First-principles data

ωB97M-V//ωB97X-D3(BJ) gives the gas-phase dissociative electron attachment e⁻ + MoMe2 → MoMe⁻ + CH3 (remark: not checked against measurements) a thermodynamic threshold energy at 0 K of 1.77 eV.